Computed values

crystal; symmetry; system; theory; result
Al2CoMn; P4/mmm, no. 123; -; rVV10; net magnetic moment μ 0.36 μB/atom
Ti2SnPb3O9; Cmmm, no. 65; under 3 GPa; DFT-r2SCAN; "unit-cell parameter a 5.611 Å; cell length b 16.82 Å; lattice constant c 3.976 Å; mass density 8.674 g/cm3; mean distance to the closest neighbouring atom 2.093 Å; smallest first-neighbour distance of tin 1.988 Å"